[DFT-HSE06] Al2Ti5 [C2/m], P = 3 GPa: calculated band gap = 0.0 eV
[DFT-HSE06] ordered Mg0.4Cd0.2Zn0.4S [I-4m2], (001) biaxial strain, ε = +1.5%: calculated band gap = 3.3 eV
[HISS+SOC] YScCdAg [P4mm]: calculated band gap = 0.0 eV
[vdW-DF-C09] BaO6Sb2 [P4/mmm], (001) biaxial strain, ε = +1%: calculated band gap = 0.0 eV
[MN15-L] RuIrO4 [Cmmm]: calculated band gap = 0.0 eV
[DD-r2SCANH+SOC] CdO5Sn2 [Cmcm]: calculated band gap = 3.3 eV
[HISS] PdRuSc2 [P4/mmm]: calculated band gap = 0.0 eV
[DFT-HSE06] CuIn3Sb2Te2 [P-4m2], -3% [100] uniaxial strain: calculated band gap = 0.5 eV